Computed values

Compound  Space group  System  Theory  Remark  Result
Hf2Zr4CN5  P3m1  -  PBEsol  -  N(E) within ~0.4 eV of E_F 0.289 states/eV per atom
monoclinic Cl₆K₂Te  -  -  MACE-MPA-0 (machine-learned potential)  -  formation energy -1.41 eV per atom
In2PSb  R3m  at 2 GPa  PBEsol  -  V/N 28.8 Å³ per atom
Hf-Ti-Ga compound Hf₃Ti₂Ga₃  P6₃/mcm  +2.4% (0001) biaxial strain, out-of-plane dimension fixed  r2SCAN  -  mean NN distance 2.764 angstrom; smallest first-neighbour distance of titanium 2.721 angstrom; first-shell Ti bond distance (max.) 2.806 angstrom
Sn3SSe5  -  sheet  RPBE  doubtful  ionisation energy 5.93 eV
BAlAsBi  P3m1  -  PBE+D4  -  bulk modulus B 72 GPa
ordered Cd₀.₅Zn₀.₅O  Cm  initial space group Cm, form 2  r2SCAN  -  V/N 14.0 Å³ per atom
SSeSn  -  ultrathin sheet, with the lattice vectors of WSSe  PBE  doubtful  work function φ 5.66 eV
ScZnInO₄ (scandium zinc indium oxide)  R3m  -  LDA  -  directional harmonic mean hole mass ⟨1/m_h*⟩⁻¹ 2.040 m₀
ordered Al₀.₂₅Ga₀.₇₅N  Pm-3m  -  PBE  -  bulk modulus B 220 GPa
ordered ZnS₀.₅Se₀.₅  P-4m2  -  optB88-vdW  -  computed bandgap energy 1.51 eV
CsRbMn2O3  Pnma  -  r2SCAN  -  net magnetic moment μ 0.00 μB per atom
NbW3CN3  Cm  -3% biaxial strain in the (001) plane  PBE  -  first-shell Nb bond distance (max.) 2.208 angstrom; strain perpendicular to the (001) plane 1.909 %
Ga₄Al₃N₇ (gallium aluminum nitride)  R3m  -  LDA  -  computed E_g (direct) 2.529 eV
AuGaSSe  Pmm2  -  LDA  doubtful: it includes the strain energy of another functional's geometry  formation energy -0.08 eV per atom
BiScSe₂Te  R3m  -  PET-MAD-S 1.6+D3(BJ) (machine-learned potential)  -  V/N 27.9 Å³ per atom